DFT results

With r²SCAN, we obtain for Ge in Si(001) (strain −1%, Δμ_I = −0.3 eV) a surface free energy of 0.658 J m⁻², an avg. surface stress of -0.531 N/m, a distance in Δμ to the closest phase boundary of 0.66 eV and an energy of the segregated relative to the unsegregated state of -0.0224 eV.